First-principles data

Q: What does scalar-relativistic PBE0 give for an isolated neutral Zr–Pb atom pair (lowest-lying state found, measured from the free-atom dissociation limit) (remark: not checked against measurements; lacks spin-orbit coupling, which matters here)?
A: The two-body interaction energy at 1.1 Å separation is 188.4 eV, the two-body interaction energy at 1.2 Å separation is 125.7 eV, the two-body interaction energy at 1.3 Å separation is 84.89 eV, the two-body interaction energy at 1.4 Å separation is 57.68 eV, the two-body interaction energy at 1.5 Å separation is 39.14 eV and the two-body interaction energy at 1.6 Å separation is 26.13 eV.

Task: estimate the scalar-relativistic r2SCAN result for an isolated pair of neutral Ni and La atoms (lowest electronic state found, relative to the separate atoms) (remark: not checked against measurements; r2SCAN's free La atom has a configuration that isn't the lowest in CCSD(T)).
Answer: two-body interaction energy at 1.6 Å separation 2.853 eV, two-body interaction energy at 1.8 Å separation -1.769 eV and two-body interaction energy at 2 Å separation -3.284 eV